compound & system & method & remark & mean effective coordination number of Al & mean bond length of Al [Å] & mean Bader charge of Al [e] & shortest distance from Al to Al [Å] & shortest distance from Al to O vacancy [Å] & mean change in the bond vectors far from the dopants [Å] \\
\hline
a free-standing (100) film of 6 cation layers cut from polar orthorhombic (Pca21) HfO2 & polar axis c, 1×2 cell, bare, doped with 2 Al for Hf and 1 O vacancy per 51 Å² cell, dopants in the second cation layer & r²SCAN+rVV10 & not checked against measurements; the doped film is only metastable & 4.0 & 1.790 & 2.49 & 4.65 & 2.56 & 0.03 \\